SiCl4 on GaN(0001) where each top Ga atom carries either OH (three in four) or H2O (one in four), molecular adsorption, coverage 0.95 nm⁻² | HSE06-D3//r2SCAN+rVV10 (remark: not checked against measurements; partly dissociated, with a bond stretched by over 18%; the slab has an unscreened polarization field; the surface is metastable, as it has a lower form; at best metastable, as a reacted form is lower in r2SCAN+rVV10; a bond of the surface opens) | energy of adsorption, negative when adsorption is favorable -0.93 eV
formation of [Zn(C2H3N3)2(H2O)4]²⁺ from [Zn(C2H3N3)(H2O)5]²⁺ and C2H3N3 in aqueous solution with release of H2O, ligand, in any protonation state: 1,2,4-triazole | r2SCAN-D4/SMD//B3LYP-D4 with 12 explicit outer waters (remark: the same calculation in ωB97M-V/SMD missed its lab check; the method's mean absolute error on like measurements is 1.9 log units) | log10 of the complex formation constant at 25 °C 0.8
ordered inverse spinel SnZn2O4 (P4122), magnesium at an interstitial site | HSE06 + a hydrogenic model with r2SCAN's band mass (remark: a lower state may be missing; the guest may have taken a host atom's site; the host's gap may be too narrow; this method missed its lab check) | (2+/+) defect level above the top of the valence band 3.22 eV | (2+/+) defect level below the bottom of the conduction band 0.11 eV
amorphous In-Ga-Zn oxide (In:Ga:Zn = 4:2:3), O atom (bonded to 3 In and 1 Zn; 3.40 Å from the defect) at interstitial H (charge -1; as a hydroxyl; nearest metals Zn at 2.4 Å, In at 2.6 Å, In at 2.6 Å, In at 3.0 Å and In at 3.0 Å) | r²SCAN (remark: such values missed their lab check; a learned potential made the glass; it may ionize in a larger cell; metals trap two of the electrons, and in HSE06 such forms are almost never as stable as charge +1; includes a lasting rearrangement of the glass; the sign means little, as η is near 1) | ¹⁷O C_Q 3.10 MHz | EFG asymmetry parameter η 0.98
amorphous InGaZnO_x (In/Ga/Zn molar ratio 1/1/4), In atom (bonded to 5 O at 1.97 to 2.26 Å), quenched, defect-free, sample ID 1 | r2SCAN with semicore states (remark: such values missed their lab check, which had only other elements; a learned potential made the glass) | ¹¹⁵In quadrupolar coupling constant C_Q -268 MHz
clean Cu(111), butylphosphonic acid adsorbed, lateral cell area 1.48 nm², under 10 Pa of gas | transition-state theory on rev-vdW-DF2//r2SCAN+rVV10 (remark: this method missed its lab check on desorption) | log10 θ_eq of the intact molecule at 250 °C, neglecting reactions -4.9
substitutional F on the O site at the 180° domain wall lying in the (100) plane of tetragonal PbTiO3, epitaxially strained to SrTiO3 (a and b fixed), charge state q = +1, defect at fractional coordinates (0.5, 0.5, 0) of the non-polar parent cell, one defect per 65 Å² of wall, planar wall motion | r2SCAN on r2SCAN+rVV10 geometries (remark: not checked against measurements) | E_b of the pristine domain wall (same wall area) 0.331 eV
ZrHfO4 (Pc), hydrogen at an interstitial site, spin magnetic moments of 0 and 1 μB in charge states +1 and 0, respectively | r²SCAN (remark: one charge is never the lowest (negative U); the host also self-traps holes; such energies were too low in their lab check) | E_em^vert (h⁺ capture, initial q = 0) 3.23 eV